Simulation summary

PET-MAD-S 1.6 (machine-learned potential) predicts that a 2D form of S3SeSnTa has an enthalpy of mixing from the two-dimensional end members TaSnS4 and TaSnSe4 of the same structure type of -3.866 meV per atom.